Within r2SCAN, Rb7Pt6Sb4 in R-3m is found to have a volume of 30.5 Å³/atom.
K6CuSi2O8 in P-1 was studied in a test of r²SCAN's magnetic order (no splitting calculated), where its mean altermagnetic splitting in HSE06 equals 0.000 eV.
Within r²SCAN+rVV10, K4Tl2SCl4 in P4/mnc is found to have a density of 3.85 g/cm³, an energy above competing phases of 119 meV/atom and a cohesive energy of 3.18 eV/atom.
GaCr2WO8 in Imm2 was studied in r²SCAN+U, where its energy of formation equals -2.18 eV/atom.
Zn(NO3)2 in R-3 was studied in r²SCAN+rVV10, where its shear modulus equals 16 GPa and its Young's modulus equals 42 GPa.
Within r2SCAN, PdTa2S6 in C2/m is found to have an energy of formation of -0.98 eV/atom.
Fr4Sn2S5 in Cm was studied in the RPA on the volume (on PBEsol's orbitals), where its volume by the RPA equals 39.44 Å³ per atom.
Within r²SCAN+rVV10, Ga2HfS4 in P3m1 is found to have a net moment of 0.00 μB/atom.
Within PBE, A-site-ordered perovskite CaCu3V4O12 is found to have a calculated band gap of 0.00 eV.
RbKCN2 in P-3m1 was studied in r2SCAN, where its volume equals 24.0 Å³/atom.
SrYCuS3 in Cmcm was studied in HSE06, where its net moment equals 0.00 μB/atom.
La2TiSeS4 in Pmc2_1 was studied in r²SCAN+rVV10, where its density equals 5.00 g/cm³, its energy above competing phases equals 15 meV/atom and its cohesive energy equals 5.66 eV/atom.
MnSn2O6 in P4_2/mnm was studied in r2SCAN, where its calculated band gap equals 1.51 eV.
Within HSE06+D3, VOBr2 in Imm2 is found to have a volume of 20.7 Å³/atom.
Within r²SCAN+rVV10, NaInSnSe4 in I-4 is found to have a volume of 30.7 Å³/atom.
Within r2SCAN, MgBe2O3 in P3m1 is found to have an energy of formation of -2.74 eV/atom.
Within r²SCAN+rVV10, AsSeI in C2/m is found to have a net moment of 0.00 μB/atom.
CeRhAl4Si2 in P4/mmm was studied in PBE, where its volume equals 17.9 Å³/atom.
Within r2SCAN, Cs2In3Br9 in P-3m1 is found to have a calculated band gap of 1.37 eV.
VOF3 in P2_1/c was studied in HSE06, where its calculated least direct gap equals 5.43 eV.
Within r2SCAN, TaMoN2 in Pmmn is found to have a shear modulus of 247 GPa and a Young's modulus of 599 GPa.
Within r²SCAN+rVV10, NpO2(CO3) in Imm2 is found to have a density of 5.92 g/cm³, an energy above competing phases of -86 meV/atom and a cohesive energy of 6.18 eV/atom.
Sc2Ni3Si4 in Cmce was studied in PBE, where its bulk modulus equals 146 GPa.
Ni2Co3O8 in R-3m was studied in r2SCAN, where its net moment equals 0.08 μB/atom.